{"compound": "β-Si3N4(0001) (6.0 NH2/nm², 6.0 NH/nm²)", "system": "I atom (bonded to Hf; accepting 2 H bonds from N; one of 4 alike) of intact adsorbed HfI4, adsorbed at an areal density of 0.67/nm²", "method": "r²SCAN on r²SCAN+rVV10 geometries", "Bader effective charge of iodine in the ground state [e]": -0.54, "Bader charge on I in the core-hole state, including the charge of the hole [e]": 0.09, "gain in QTAIM electron population of the adsorbate due to the core hole (exaggerates the charge transfer)": 0.13, "range of initial-state I 3d5/2 core-level shifts among like atoms (max − min) [eV]": 0.22}